First-principles data

Q: What does PBEsol+SOC give for UFe4Al (space group F-43m) (remark: doubtful)?
A: The magnetic moment per atom is 0.76 μB/atom.